Computed values

HSE06 predicts that threefold vacancy beside Ti in HfO2 at Δμ(O) = −4 eV has a lattice relaxation energy for the first electron of 1.05 eV, an optical trap depth of the first electron of 3.53 eV and a binding energy of 0.527 eV.